DFT results

silicon impurity at the (20-21)[1-210] symmetric tilt boundary in hexagonal close-packed ruthenium, Γ = 1/0.72 atoms/nm²
functional: RPBE
remark: only its sign in r2SCAN was checked against measurements
Rice-Wang change in work of separation per solute atom, solute at its most stable site on either fracture surface (negative if embrittling): -0.78 eV

gas-phase dissociation BH2(OtBu) → BH(OtBu) + H
functional: CCSD(T)//ωB97X-D3(BJ)
remark: not checked against measurements
ΔE_diss(0 K): 4.39 eV

sapphire (Al2O3), vacancy–germanium defect pair (VO–GeAl), defect charge 0, electron spin 1/2, point symmetry ~C1
functional: DD-PBE0 on HSE06 geometries
summed spin population Σρ(Al): 0.35 electrons
summed spin population Σρ(Ge): 0.26 electrons
summed spin population Σρ(O): 0.39 electrons

gas-phase dissociative ionization e⁻ + AlCl2(NHtBu) → AlCl2 + NHtBu⁺ (rearranged) + 2 e⁻
functional: B2GP-PLYP-D3(BJ)//ωB97X-D3(BJ)
remark: not checked against measurements
thermodynamic threshold (T = 0 K): 9.22 eV

ZnS (F-43m, cubic), coherent twin interface on the (111) plane, rotation twin, 2% biaxial tensile strain in the plane
functional: r2SCAN meta-GGA
dilatation normal to the fault plane: 0.011 Å
change in electron potential energy across the fault in the direction of the cation face: 0.024 eV

beta-Si3N4, hydrogen–boron defect pair (H_{i}–B_{Si}), charge -1, spin 1/2, about C1 symmetry, nucleus: N with 3 Si at 1.73 to 1.74 Å, 2.5 Å from the atom with the most spin
functional: HSE06 hybrid DFT
remark: this charge is never the stable one
smallest-magnitude principal value of the ¹⁴N hyperfine tensor: 1.89 MHz
¹⁴N principal hyperfine coupling constant (middle by magnitude): 1.91 MHz
principal ¹⁴N hyperfine coupling constant of largest magnitude: 8.54 MHz
core polarisation term of the ¹⁴N isotropic HFCC: -1.97 MHz

gas-phase dissociation SH(NEtMe) → SH + NEtMe
functional: CCSD(T)//ωB97X-D3(BJ)
remark: not checked against measurements
ΔE_diss(0 K): 2.50 eV

clean Cu(111), reaction Ru(EtCp)2 → C14H17Ru* + H* (by C-H scission; Ru(EtCp)2 = bis(ethylcyclopentadienyl)ruthenium) at a full inhibitor layer of benzotriazole (bound by benzotriazole → C6H4N3* + ½ H2; 4.7 per nm²), less one molecule per cell,, supercell area of 1.48 nm²
functional: rev-vdW-DF2//r²SCAN+rVV10
remark: not checked against measurements; the inhibitors move aside, over an unknown barrier
ETS − E(separated reactants): 2.23 eV
Ea from the adsorbed state: 2.78 eV
shift of the transition-state energy by the inhibitor, inhibited less uninhibited surface, each at its best site: 1.89 eV
reaction energy from the separated reactants to the adsorbed products: 1.75 eV

Al (Fm-3m, cubic), (7 -1 1) face, vicinal to (100), no surface reconstruction
functional: RPBE on rescaled PBEsol geometries
remark: not checked against measurements
work function Φ: 4.16 eV

breakdown of CCCC already adsorbed on molybdenum (321) into CCC* and adsorbed C
functional: harmonic transition-state theory on r²SCAN+rVV10//rev-vdW-DF2
remark: the same calculation in rev-vdW-DF2 missed its lab check on barriers; the saddle has no imaginary mode on a rigid slab
log10 of the forward rate constant in s⁻¹ at 200 °C: 1.6
log10 of the forward rate constant in s⁻¹ at 300 °C: 3.5
log10 of the forward rate constant in s⁻¹ at 400 °C: 4.9
base-10 logarithm of the per-site reverse rate constant in s⁻¹ at 300 °C and unit coverages: 1.0

gaseous CoHCl3
functional: PW6B95-D3(BJ)//ωB97X-D3(BJ)
remark: spin-contaminated; a species has a lower, rearranged form
energy of the quartet relative to the doublet: 22.2 kJ/mol

SnO2 (P42/mnm) doped on the O site at an atomic ratio H/(H + O) = 1.56% (8.6×10²⁰ cm⁻³), periodically repeated neutral dopants, lattice constants fixed at the undoped r2SCAN values, no SOC
functional: TASK on r²SCAN geometries
remark: the same calculation in HSE06 missed its lab check; the Fermi level is uncertain
EF − EV: 3.667 eV
blue shift of the absorption edge: 1.180 eV